## Cl₂OTa in No. 12
r2SCAN+rVV10 results
calculated E_g: 1.1 eV

## chalcopyrite BCuSe₂, carriers: holes
PBEsol, with HSE06's band energies results
ρ_acoustic/ρ_total for holes, to the nearest 5%: 10 %
HSE06 valence-band density-of-states mass: 0.57 m_e

## Cu in Fm-3m
linear response in r2SCAN results
λ_ep (r2SCAN, with any SOC correction): 0.13

## Sr₂RuC₁₈H₁₈Br₆ in No. 147
r2SCAN+rVV10 results
ΔH_f: -0.4 eV per atom

## DyTiNbO6 in P21/c
DFT-r2SCAN results
remark: 4f levels left out
calculated E_g: 3.8 eV

## Mg₃Se₂Te in No. 9
r2SCAN+rVV10 results
lattice thermal conductivity along the a axis at 300 K from the Boltzmann transport equation with r2SCAN: 10.03 W/(m·K)
lattice thermal cond. κ_latt ∥ b (T = 300 K, r2SCAN, Boltzmann eq.): 8.70 W/(m·K)
c-axis phonon thermal conductivity κ_ph at T = 300 K (Boltzmann transport equation, r²SCAN meta-GGA): 10.27 W/(m·K)
phonon mean free path at 50% cumulative lattice thermal conductivity at 300 K (BTE, r2SCAN): 112.9 nm
isotope-pure κ_ph at T = 300 K, averaged over directions (BTE, r2SCAN): 10.11 W/(m·K)
r2SCAN BTE 4ph share of heat-carrying phonon scattering at T = 300 K: 14.0 %

## InMnO₆Rb₆ in No. 10
r2SCAN+U results
atomic volume: 22 Å3/atom

## GeTe₂Tl in No. 113, (101) facet
r2SCAN+rVV10 results
surface formation energy: 0.2 J m-2